According to PET-MAD-S 1.6 (machine-learned potential), a neutral Te-on-Sn antisite (next to 3 S and 3 Se) in Sn4S3Se4Te (space group R3m) (24-atom cell, from the pure elements) has a formation energy of 1.41 eV.